Computed values

Formula, Symmetry, Case, Theory, Remark, Substitution energy [eV]
zinc-blende carborundum, -, "In on the Si site, 1-in-16 replacement", PBEsol, -, 4.26
Sc2InAl2N5, R3m, "Pb substituting for In, 1 in 4", PBE, doubtful: it includes the strain energy of another functional's geometry, 2.81
TaNbN2, Cmc21, "Ti substituting for Ta, 1 in 8", r2SCAN+D3(BJ)+SOC, doubtful: it includes the strain energy of another functional's geometry, -0.50
Al10MoW, No. 149, "Ga on the Al site (site 5 of 5), 1-in-30 replacement", PBEsol, -, 0.20
Ta5Zr2C7, No. 2, "Hf on the Ta site (site 1 of 3), 1-in-10 replacement", PBE, doubtful: it includes the strain energy of another functional's geometry, -0.85
potassium metazirconate, No. 62, "Ba on the K site, 1-in-8 replacement", WC, doubtful: it includes the strain energy of another functional's geometry, 0.32
AlZrHf2, No. 25, "Sc on the Hf site (next to 4 Al, 6 Hf and 2 Zr), 1-in-16 replacement", LDA, -, 0.03
SiGe, No. 160, "Ga on the Si site (next to 4 Si), 1-in-16 replacement", PET-MAD-S 1.6 (machine-learned potential), -, 0.13
Hf4C3N, No. 123, "Cl on the N site, doped at 1 in 4, biaxially strained by +1.6% in the (001) plane", PBE, doubtful, 3.14
BaGa2H2, P-3m1, "F substituting for H, 1 in 12", PBEsol+D3, doubtful: it includes the strain energy of another functional's geometry, -3.74
NbTa3, No. 225, "Ti on the Ta site (next to 4 Nb and 4 Ta), 1-in-24 replacement", PBEsol, -, 0.15
B27 titanium monosilicide, -, "Hf on the Ti site, 1-in-16 replacement", PET-OMat-S (machine-learned potential), -, 0.06
AlGaGeO5, No. 7, "Sn on the Ga site (6-fold site), 1-in-4 replacement", PBE, -, 2.35
Al3CuNi, No. 164, "Au on the Cu site, 1-in-6 replacement", PBEsol, -, -0.23
H4FeMnO4, No. 10, "Al on the Mn site, 1-in-4 replacement", r2SCAN+rVV10, not the ground state; doubtful: it includes the strain energy of another functional's geometry, -1.26
Na2HCl, No. 166, "Te on the Cl site, -0.8% biaxial strain in the (0001) plane (cubic {111}), 1 in 7 substituted", PBE, doubtful: it includes the strain energy of another functional's geometry, 4.03
palladium diselenide, No. 205, "Co on the Pd site, 1-in-8 replacement", PBEsol, -, -0.19
Nb2S3Se, No. 156, "As on the Se site, 1-in-4 replacement", LDA, doubtful: it includes the strain energy of another functional's geometry, 1.45
TaBiBa2O6, No. 148, "Sn on the Bi site, 1-in-4 replacement", PET-OMat-S (machine-learned potential), -, -0.01
Nb2AlC MAX phase, P63/mmc, "Si substituting for Al, 1 in 8", PBEsol, -, -0.10
MoTiSSe3, No. 156, "P on the Se site (site 1 of 3), 1-in-12 replacement", PBE+D3(BJ), -, 1.66
willemite-II trisilicon tetranitride, -, "Ge on the Si site, 1-in-12 replacement", LAK, -, 2.37
SnGe3, No. 156, "P on the Ge site (next to 1 Ge and 3 Sn), 1-in-27 replacement", r2SCAN, doubtful: it includes the strain energy of another functional's geometry, 0.14
Cu2SrO2, No. 70, "Lu on the Sr site, 1-in-6 replacement", MACE-MPA-0 (machine-learned potential), -, -1.02